{"compound": "4H-SiC", "space_group": "P6_3mc", "system": "Tc_Si, 4H polytype, charge 0, spin 1/2, on the quasi-cubic site of Si, about C1 symmetry, nucleus: C with 3 Si at 1.87 to 1.88 Å and 1 Tc at 2.04 Å, 2.04 Å from the atom with the most spin", "method": "DD-PBE0 on HSE06 geometries", "isotropic ¹³C hyperfine coupling constant [MHz]": -13.1, "b(¹³C) (where A∥ = a + 2b) [MHz]": 1.79, "atomic spin population (Voronoi partitioning) [electrons]": 0.014}